First-principles data

DD-r²SCAN run on 4H-carborundum (P63mc), F–Ga defect pair (FC–GaSi), in its lowest form at each charge (remark: not checked against measurements) finished: transition level above valence band (+2/0) = 1.72 eV, pressure coefficient of the transition level's height above the valence band (+2/0) = 4 meV/GPa, pressure coefficient of the transition level's depth below the conduction band (+2/0) = -1 meV/GPa
DD-RSH-CAM + a hydrogenic model with r²SCAN's band mass run on MgZnO2 (Pmc21), Er substituting for Mg (ErMg), an ordered alloy (remark: the host's gap may be too wide; this method missed its lab check; 4f levels left out) finished: transition level above valence band (+1/0) = 5.65 eV, transition level below conduction band (+1/0) = 0.08 eV
HSE06 hybrid DFT run on ceria (CeO2) (Fm-3m), substitutional Ag impurity at the Ce site (remark: less sure for a partly filled d or f shell; r2SCAN misplaces the host's 4f levels; the host's gap may be too narrow) finished: transition level above valence band (+4/+2) = 1.02 eV, transition level below conduction band (+4/+2) = 2.61 eV, transition level above valence band (+2/-1) = 1.54 eV, transition level below conduction band (+2/-1) = 2.09 eV, transition level above valence band (-1/-3) = 1.91 eV, transition level below conduction band (-1/-3) = 1.72 eV
HISS run on hafnium(IV) oxide (Pca21), W substituting for Hf (WHf), net spin 2 μB at charge -2 and 1 μB at charge -3 (remark: one charge is never the lowest (negative U); this method missed its lab check) finished: transition level above valence band (-2/-3) = 5.97 eV, transition level below conduction band (-2/-3) = 1.00 eV
HSE06 on r²SCAN geometries run on single Ni impurity in organosilicate low-k glass (SiCOH) with one methyl group for each three Si, mean over cells' lowest sites (remark: not checked against measurements; the glass is a bond-switching model) finished: transition level above valence band (+2/+1) = 1.80 eV, transition level above valence band (+1/0) = 4.77 eV, transition level above valence band (0/-1) = 5.51 eV
r2SCAN meta-GGA run on hafnium zirconate (Pc), Si–W defect pair (SiHf–WHf), an ordered alloy, in its lowest form at each charge (remark: not checked against measurements) finished: transition level above valence band (+2/+1) = 2.67 eV, pressure coefficient of the transition level's height above the valence band (+2/+1) = 11 meV/GPa, pressure coefficient of the transition level's depth below the conduction band (+2/+1) = 2 meV/GPa
HISS run on quartz (silicon(IV) oxide) (P3221), Al–As defect pair (AlSi–AsSi), net spin 1 μB at charge +1 and 0 μB at charge 0 (remark: this method missed its lab check) finished: transition level above valence band (+1/0) = 1.01 eV, transition level below conduction band (+1/0) = 7.97 eV
HSE06 hybrid DFT run on aluminium nitride, P substituting for N (PN), net spin 1 μB at charge +1 and 0 μB at charge 0 finished: transition level above valence band (+1/0) = 0.93 eV, transition level below conduction band (+1/0) = 4.66 eV
HSE06 hybrid DFT run on Aurivillius-phase SrBi2Ta2O9 (Cmc21), interstitial N (remark: a lower state may be missing; an unsure finite-size correction; the host's gap is unsure; this method missed its lab check) finished: transition level above valence band (+5/+3) = 1.59 eV, transition level below conduction band (+5/+3) = 2.17 eV
HISS run on beta-Si3N4 (P63/m), Tc on Si's site, net spin 1 μB at charge +2 and 2 μB at charge +1 (remark: this method missed its lab check) finished: transition level above valence band (+2/+1) = 0.35 eV, transition level below conduction band (+2/+1) = 6.27 eV
DD-PBE0 on r²SCAN geometries run on an extra Ir atom in amorphous SiOₓ with x = 1.75, mean over cells' lowest sites (remark: not checked against measurements; the glass is a bond-switching model) finished: transition level above valence band (+1/0) = 3.85 eV, transition level above valence band (0/-1) = 4.25 eV
HSE06 hybrid DFT run on rutile tin(IV) oxide (P42/mnm), Nb–vacancy defect pair (NbSn–VSn), in its lowest form at each charge (remark: not checked against measurements) finished: transition level above valence band (-2/-3) = 2.10 eV, pressure coefficient of the transition level's height above the valence band (-2/-3) = 7 meV/GPa, pressure coefficient of the transition level's depth below the conduction band (-2/-3) = 48 meV/GPa